PBEsol run on K2TlInBr4 in P2/m (remark: without LO-TO splitting) finished: highest-frequency Γ mode without LO–TO splitting = 126 cm⁻¹
HSE06 run on TiPtPd in P4/nmm (remark: without LO-TO splitting) finished: highest-frequency Γ mode without LO–TO splitting = 250 cm⁻¹
PBEsol run on rhombohedral La2AsTe in R-3m, biaxially strained by -0.5% in the (11-20) plane (remark: without LO-TO splitting) finished: highest-frequency Γ mode without LO–TO splitting = 177 cm⁻¹
MACE-MPA-0 (machine-learned potential) run on tetragonal Ti5MoCo4 in P4/mmm, biaxially strained by -0.75% in the (110) plane (remark: without LO-TO splitting) finished: highest-frequency Γ mode without LO–TO splitting = 317 cm⁻¹
r²SCAN+D3(BJ)-ATM run on monoclinic Sr2ZnO2I2 in C2/m (remark: without LO-TO splitting) finished: highest-frequency Γ mode without LO–TO splitting = 660 cm⁻¹
vdW-DF2 run on monoclinic CuC4N2H4Cl2 in C2/m (remark: without LO-TO splitting) finished: highest-frequency Γ mode without LO–TO splitting = 3159 cm⁻¹
SevenNet-l3i5 (machine-learned potential) run on hexagonal Zr4N2AsSb in P-6m2 (remark: doubtful: it relaxed to a cell whose proportions differ from the given one's by over 8%; without LO-TO splitting) finished: highest-frequency Γ mode without LO–TO splitting = 489 cm⁻¹
PET-MAD-S 1.6 (machine-learned potential) run on trigonal In4Al2PAs5 in P3m1 (remark: without LO-TO splitting) finished: highest-frequency Γ mode without LO–TO splitting = 420 cm⁻¹
LDA run on tetragonal NbGe2 in I4/mmm (remark: without LO-TO splitting) finished: highest-frequency Γ mode without LO–TO splitting = 222 cm⁻¹
PBEsol run on tetragonal Ga2AlBN4 in P-42m, biaxially strained by +0.75% in the (001) plane (remark: without LO-TO splitting) finished: highest-frequency Γ mode without LO–TO splitting = 745 cm⁻¹
HSE06+D3(BJ) run on orthorhombic ZnBiI in Cmcm (remark: without LO-TO splitting) finished: highest-frequency Γ mode without LO–TO splitting = 202 cm⁻¹
PBEsol run on trigonal GaAlNP in P3m1, ε_[0001] = +4.5%, uniaxial (remark: without LO-TO splitting) finished: highest-frequency Γ mode without LO–TO splitting = 604 cm⁻¹